DFT results

Calculations on the SnIn2Ti5 (100) surface [I4/mmm, tetragonal] (film thickness 6.2 Å) with HISS yield a calculated bandgap energy of 0.00 eV.
With DFT-HSE06, we obtain for the AlGaN2 (010) surface [Pna21, orthorhombic] (film thickness 6.3 Å) a calculated bandgap energy of 3.55 eV.